WNb3 (Pmma); PBE; density of states N(E) averaged over approximately E_F ± 0.2 eV: 1.053 states/eV per atom
B2 NiZn; PBE; density of states N(E) averaged over approximately E_F ± 0.2 eV: 0.593 states/eV per atom; average Fermi velocity: 4.720 10⁵ m/s
FeCr2S2Se2 (C2/m), +1.6% biaxial strain in the (001) plane; PBE; density of states N(E) averaged over approximately E_F ± 0.2 eV: 0.528 states/eV per atom; spin polarisation near the Fermi level: 86.56 %; maximum spin magnetic moment on a single atom: 3.041 μ_B; energy relative to the unstrained structure: 2.733 meV atom⁻¹; half-trace of the in-plane stress tensor (compression negative): 1.845 GPa
ordered CdS₀.₅Se₀.₅ (R3̄m, #166); LDA (VWN); density of states N(E) averaged over approximately E_F ± 0.2 eV: 0.158 states/eV per atom; average Fermi velocity: 3.620 10⁵ m/s